Mn11Si9N20 (I-4) was studied in r²SCAN, where its heat of formation equals -0.98 eV per atom.

Sr16Ti9Tc7O48 (Fm-3m) was studied in r2SCAN+U, where its crystal density equals 5.60 g/cc and its energy relative to competing phases equals 7 meV per atom.

Within r2SCAN+rVV10, rhombohedral AlZr2Se6 (R-3m, No. 166) is found to have a calculated band gap of 0.66 eV.

monoclinic Zn2TiMoN4 (Pm, No. 6) was studied in r²SCAN, where its volume equals 10.7 A^3/atom.

orthorhombic Th4FeCoC4H2 (Pmmm, No. 47) was studied in r²SCAN, where its bulk modulus K equals 142 GPa.

Within r2SCAN+rVV10, monoclinic MnV4Te4 (20-1) (Cm, No. 8) is found to have a γ_surf of 0.47 J m⁻².

Within r²SCAN, MgFeAs (P4/nmm) is found to have a maximum local magnetic moment of 2.90 μB, a magnetization of 0.00 T, an abs((N_↑ − N_↓)/(N_↑ + N_↓)) at EF of 0.00 % and a lowest energy among non-FM spin configurations, referenced to FM of -13 meV per magnetic atom.

trigonal Bi2Se (P-3m1, No. 164) (start: HSE06) was studied in G0W0@HSE06 with spin-orbit coupling, where its class margin from G₀W₀ quasiparticle energies equals 0.16 eV.

monoclinic BaAu2NbS4 (Cm, No. 8) was studied in r²SCAN, where its volume equals 25.4 A^3/atom.

Within r²SCAN, NbCr2AlC2 (P63/mmc) is found to have a volume of 11.8 A^3/atom.

Within r²SCAN, Mo3N20 (I41/amd) is found to have a volume of 28.6 A^3/atom.

Within r2SCAN+rVV10, SmAgUO5 (P-1) is found to have a crystal density of 7.96 g/cc and an energy relative to competing phases of 28 meV per atom.

Within r²SCAN, ScMg2Si2 (P42/mnm) is found to have a heat of formation of -0.34 eV per atom.

monoclinic GeV2Se5 (Pm, No. 6) was studied in r2SCAN+rVV10, where its crystal density equals 5.24 g/cc, its energy relative to competing phases equals 40 meV per atom, its cohesive energy Ec equals 4.13 eV per atom and its DOS at EF equals 0.24 per eV per atom.

The (10-11) surface of SrCO3 (P63/mmc) was studied in r²SCAN, where its γ_surf equals 0.33 J m⁻².

Within r²SCAN, monoclinic AgSbS2 (P21/c, No. 14) is found to have a shear modulus of elasticity of 12 GPa and a Young's modulus of 32 GPa.